Crystal & Case & Method & Metastable double acceptor level (2−/1−) above E$_{v}$ [eV] & Metastable double acceptor level (2−/1−) below E$_{c}$ [eV] \\
\hline
monoclinic HfO$_{2}$ & pair made of a Lu-for-Hf substitution and an Al-for-Hf substitution & hybrid DFT (HSE06) & 1.23 & 4.46 \\